DFT results

Calculations on Mo2C (010) deposited on cubic ZnS (110) with r2SCAN+rVV10 (remark: this method failed a lab check: work of separation) yield a work of separation of 2.14 J/m².

Calculations on AlB2-type HfB2 (partner: Cu(001), face: (0 0 1)) with a learned potential, on a structure that it relaxed and DFT didn't yield a work of adhesion to Cu(001) by a learned potential, on a structure that it relaxed and DFT didn't of 3.86 J/m².

Calculations on B8 Hf2 Ti3 Zn1 in R-3m with PBEsol yield a shear modulus of 172 GPa and a Young's modulus of 402 GPa.

Calculations on Tm (10-10) deposited on ZrN (100) with r2SCAN+rVV10 yield a work of separation of 2.31 J/m², a shortest distance across of 2.32 Å and a contact potential of 1.42 eV.

With r2SCAN+rVV10 with HSE06 band edges, we obtain for ZnO (10-10) on AgCd2GaS4 (110) a valence offset (film less substrate) of -0.842 eV and a conduction offset (film less substrate) of -0.547 eV.

With r²SCAN, we obtain for the (100) surface plane of Mg1 N1 Sc3 in Pm-3m a surface energy of 1.3 J/m2.

Calculations on KBr (100) on RbLaSe2 (10-14) with r2SCAN+rVV10 with HSE06 band edges yield a valence offset (film less substrate) of -1.82 eV and a conduction offset (film less substrate) of 0.825 eV.

Calculations on Pt (111) in contact with HfO2 (001) (baddeleyite structure) with r2SCAN+rVV10 (remark: this method failed a lab check: a work of adhesion's change between two substrates) yield a work of separation of 1.40 J/m², a work of adhesion (at most twice the metal's surface energy) of 1.40 J/m² and a contact angle of 110 degrees.

Calculations on NaF (100) deposited on Y2SiO5 (10-1) with r2SCAN+rVV10 yield a work of separation of 0.853 J/m², a shortest distance across of 2.25 Å and an interface dipole of -1.45 eV.

Calculations on Bi2O2Se (101) on YCuS2 (100) with r2SCAN+rVV10 with HSE06 band edges yield a valence offset (film less substrate) of -0.550 eV and a conduction offset (film less substrate) of -2.25 eV.

With r2SCAN+rVV10 with HSE06 band edges, we obtain for I4/mcm Zr2Si(001) on Fm-3m CaO(100) (remark: this method failed a lab check: a barrier's change between two metals on one substrate) an electron barrier of 0.552 eV and a hole barrier of 4.76 eV.

Calculations on VGe2 on Si(110) with r²SCAN yield an interface energy of 0.806 J/m².

With HSE06 + SOC, we obtain for the junction between ZnO and Zn0.8125Cd0.1875O, pseudomorphic on ZnO(10−10) an electron barrier from the first layer into the second of -0.426 eV, a calculated first layer's gap of 2.47 eV and a calculated second layer's gap of 1.95 eV.

Calculations on K (111) deposited on V2AlC (0001) with r2SCAN+rVV10 yield a work of separation of 1.10 J/m², a shortest distance across of 3.01 Å and a contact potential of -2.62 eV.

Calculations on Fm-3m KCl(100) on R-3m Ca2AsI(0001), fit 2 with r2SCAN+rVV10 with HSE06 band edges yield a valence offset (film less substrate) of -2.18 eV and a conduction offset (film less substrate) of 2.31 eV.

With r2SCAN+rVV10 with HSE06 band edges, we obtain for Ta2O5 (100) with a Bi (01-12) overlayer (remark: this method failed a lab check: a barrier's change between two metals on one substrate) an electron barrier of 0.305 eV and a hole barrier of 4.38 eV.

With r2SCAN+rVV10 with HSE06 band edges, we obtain for P3121 AlPO4(0001) on R-3 MnTiO3(0001) a valence offset (film less substrate) of -1.82 eV and a conduction offset (film less substrate) of 2.67 eV.

With r²SCAN, we obtain for Co2 Sc1 Zr1 in Fm-3m a volume of 16 Å³/atom.

With r2SCAN+rVV10, we obtain for Cmcm ScSi(001) on Fm-3m LiF(100) a shortest distance across of 2.16 Å and an interface dipole of 1.56 eV.

Calculations on TiO2 (101) [I4_1/amd] on rhombohedral GeTe (11-20) with r2SCAN+rVV10 with HSE06 band edges yield a valence offset (film less substrate) of -3.62 eV and a conduction offset (film less substrate) of -0.736 eV.

With r2SCAN+rVV10 with HSE06 band edges, we obtain for Ca3WO6 (10-1) with a tetragonal MoO2 (100) overlayer (remark: this method failed a lab check: a barrier's change between two metals on one substrate) an electron barrier of 0.896 eV and a hole barrier of 3.72 eV.

Calculations on Ir (111) deposited on HfN (100) with r2SCAN+rVV10 yield a work of separation of 4.25 J/m², a shortest distance across of 2.67 Å and a contact potential of 3.46 eV.

With r2SCAN+rVV10, we obtain for Im-3m Cr(110) on F-43m CdS(110) (remark: this method failed a lab check: work of separation) a work of separation of 2.20 J/m².

With r2SCAN+rVV10, we obtain for Rh(001) on SrMoO4(112) (scheelite structure) (remark: this method failed a lab check: a work of adhesion's change between two substrates) a work of separation of 0.940 J/m², a work of adhesion (at most twice the metal's surface energy) of 0.938 J/m² and a contact angle of 134 degrees.

Calculations on TiN (100) deposited on BaZrO3 (100) with r2SCAN+rVV10 yield a shortest distance across of 2.16 Å and an interface dipole of 0.604 eV.

Calculations on monolayer PtSe2 on Ti2CCl2 with r2SCAN+rVV10 yield a unrelaxed work of separation of 0.241 J/m², a spacing of 3.44 Å, a work function of the contact of 4.64 eV and a change of vacuum level on adding the sheet of 0.126 eV.

Calculations on La2Sn2O7 (100) deposited on Ba3SiO5 (001) with r2SCAN+rVV10 yield a work of separation of 1.98 J/m² and a shortest distance across of 2.10 Å.

Calculations on HgCdS2 in I-42d with r2SCAN+rVV10 yield a net moment of 0.0 μB/atom.

With r2SCAN+rVV10, we obtain for Fm-3m BaSe(100) on Pbca ZnAs(100) a work of separation of 0.339 J/m², a shortest distance across of 3.30 Å and an interface dipole of -0.625 eV.

Calculations on the SiGe (001)/Yb3Si5 interface with r²SCAN yield an interface energy of 0.573 J/m².

Calculations on Pnma Sr2Sn(001) on Pnma SrCaSn(001) with r2SCAN+rVV10 with HSE06 band edges yield a valence offset (film less substrate) of 0.0283 eV and a conduction offset (film less substrate) of -0.0632 eV.

With HSE06 + SOC, we obtain for the junction between In0.125Al0.375Ga0.5N and AlN, pseudomorphic on AlN(0001) an electron barrier from the first layer into the second of 1.47 eV, a calculated first layer's gap of 3.26 eV and a calculated second layer's gap of 5.64 eV.